Computed values

## low-density amorphous InGaZnO4 (5.24 g/cm³), O atom (bonded to 1 Ga and 3 Zn; 3.51 Å from the defect) at an O vacancy (charge 0; the missing O was bonded to 2 In and 2 Zn; nearest metals In at 1.5 Å, Zn at 2.3 Å, In at 2.3 Å, Zn at 3.3 Å and Ga at 3.4 Å)
r²SCAN results
remark: not checked against measurements; a learned potential made the glass; with the core hole its sign may differ
initial-state chemical shift of the O 1s binding energy from its mean in the defect-free film: 0.12 eV
O 1s binding energy shift without final-state effects, relative to the same atom in the absence of the defect: 0.10 eV